First-principles data

CH3 adsorbed on Ru(0001) precovered with 2.5 acac per nm², 1.59 nm² cell, acac: acetylacetonate; rev-vdW-DF2; net Bader charge on the adsorbate: -0.29 e; work function change on adsorption: 0.00 eV; highest harmonic wavenumber of the adsorbate: 2842 cm-1